Computed values

At the r2SCAN+rVV10 level, a (211) slab of PdTe (space group P4_2/m, No. 84) shows a surface energy of 0.70 J/m².
According to r2SCAN+U, rock salt NiO has a hole mass in the heaviest direction of 1.10 mₑ, a holes' distance to the next band at their edge of 0.00 eV, a holes' least distance to the next band, among the states near their edge of 0.00 eV and a distance from the holes' edge to the other spin's of 0.00 eV. As measured, it has a hole mass of 6 m_e (rocksalt).
At the r2SCAN level, a (301) slab of Pd8Se (space group I4/mmm, No. 139) shows a surface energy of 1.16 J/m².
At the BEEF-vdW, on RPBE's structures level, the (301) surface of Pd6CuSn2 (space group P42/mnm) shows an adsorption energy of OH by BEEF-vdW of 0.36 eV, an adsorption energy of OOH by BEEF-vdW of 3.52 eV and an adsorption energy of OH less that of OOH by BEEF-vdW of -3.17 eV.
According to r2SCAN, Y16TiMo15O48 (space group P-1, No. 2) has a density of 6.31 g/cm³, an energy above competing phases of 152 meV/atom and a cohesive energy of 6.49 eV/atom.
According to r2SCAN, CaCu2SiSe2S2 (space group C2, No. 5) has a net magnetic moment of 0.00 μB per atom.
At the r2SCAN level, a (120) slab of Fe2Co5Ge (space group Pbam, No. 55) shows a surface energy of 2.25 J/m².
At the r2SCAN level, ordered In2Se0.5S2.5 (space group Imma, No. 74) shows a density of 4.77 g/cm³, an energy above competing phases of -2 meV/atom and a cohesive energy of 3.45 eV/atom.